DFT results

amorphous-phase Y2Si2O7, reaction Si-O + HF → Si-F + H-O of one molecule with one Si-O bond, one Si–O site (1.64 Å) chosen for a low transition state, Si attacked and bonded to 4 O, O leaving and bonded to 1 Si and 2 Y at 106° and 147° to the bond, measured in the product by r²SCAN+rVV10 (remark: a learned potential made the glass; other bonds change too; the molecule splits at another bond first) => Si(attacked)–O(leaving) distance 2.81 Å, d(Si–F) between the attacked atom and the F from the molecule 1.64 Å, distance between the F of the molecule and the transferred H 3.37 Å, separation between the departing oxygen and the hydrogen being transferred 0.98 Å
glassy SiO2 of low density, reaction Si-O + HCl → Si-Cl + H-O of one molecule with one Si-O bond, pre-reaction complex at one 1.62 Å bond chosen for a low-energy transition state, attacked Si bonded to 4 O, leaving O bonded to 2 Si, Si–O–Si angle 123° by r²SCAN+rVV10 (remark: the glass is a bond-switching model) => Si(attacked)–O(leaving) distance 1.62 Å, d(Si–Cl) between the attacked atom and the Cl from the molecule 3.70 Å, distance between the Cl of the molecule and the transferred H 1.29 Å, separation between the departing oxygen and the hydrogen being transferred 4.56 Å
amorphous-phase La2Si2O7, reaction Si-O + CH3OH → Si-OCH3 + H-O of one molecule with one Si-O bond, at one 1.62 Å bond picked for a low transition state, with the attacked Si bonded to 4 O, and the leaving O to 1 Si and 2 La at angles of 85° and 125° to the bond, with the molecule beside it, before it reacts by r²SCAN+rVV10 (remark: a learned potential made the glass; other bonds change too) => Si(attacked)–O(leaving) distance 1.62 Å, d(Si–O) between the attacked atom and the O from the molecule 3.62 Å, distance between the O of the molecule and the transferred H 1.01 Å, separation between the departing oxygen and the hydrogen being transferred 4.96 Å
amorphous HfSiO4, reaction Si-O + CH3OH → Si-OCH3 + H-O of one molecule with one Si-O bond, at one 1.6 Å bond picked for a low transition state, with the attacked Si bonded to 4 O, and the leaving O to 1 Si and 1 Hf at an angle of 151° to the bond, with the molecule beside it, before it reacts by r²SCAN+rVV10 (remark: a learned potential made the glass; other bonds change too) => Si(attacked)–O(leaving) distance 1.60 Å, d(Si–O) between the attacked atom and the O from the molecule 4.02 Å, distance between the O of the molecule and the transferred H 0.98 Å, separation between the departing oxygen and the hydrogen being transferred 4.43 Å